With r²SCAN+rVV10, we obtain for one HF molecule in amorphous-phase GeO₂ (at one cell's bottleneck, in a ring of 9 Ge and 9 O atoms, centred 2.43 Å from the nearest atom of the undisturbed glass, closest contact H to O 1.75 Å) (remark: not checked against measurements; a learned potential made the glass) a permeation energy barrier ΔE_perm (top of the easiest pathway through the glass, with the free gas as zero) of -0.19 eV, a migration barrier from the lowest-energy site to the highest saddle point on the most favorable path through the glass of 0.50 eV and a zero-point energy (ZPE) correction to the energy barrier for permeation of 0.07 eV.

Calculations on one CO molecule in amorphous-phase TiSi₂O₆ (at one cell's bottleneck, in a ring of 3 Ti, 4 Si and 7 O atoms, centred 1.93 Å from the nearest atom of the undisturbed glass, closest contact C to O 2.40 Å) with rev-vdW-DF2 on r²SCAN+rVV10 geometries (remark: not checked against measurements; a learned potential made the glass) yield a permeation energy barrier ΔE_perm (top of the easiest pathway through the glass, with the free gas as zero) of 0.86 eV and a migration barrier from the lowest-energy site to the highest saddle point on the most favorable path through the glass of 1.22 eV.

With PBE0-D3(BJ) on r²SCAN+rVV10 geometries, we obtain for one triplet O2 molecule in amorphous Si₄₄O₆₆ (SiOₓ, x = 1.5) (remark: not checked against measurements; the glass is a bond-switching model; the search can miss sites where the gas takes an electron or reacts) a median Ea for permeation (highest transition state on the easiest route through the glass vs. the free gas, n = 5 cells) of 0.79 eV and a median percolation barrier for diffusion through 5 glass cells, each measured from its deepest site of 0.99 eV.

With rev-vdW-DF2 on r²SCAN+rVV10 geometries, we obtain for one triplet O2 molecule in amorphous-phase ZrSiO₄ (remark: not checked against measurements; a learned potential made the glass; the search can miss sites where the gas takes an electron or reacts; in some cells a lower path may be missing) a median Ea for permeation (highest transition state on the easiest route through the glass vs. the free gas, n = 5 cells) of 2.09 eV and a median percolation barrier for diffusion through 5 glass cells, each measured from its deepest site of 1.81 eV.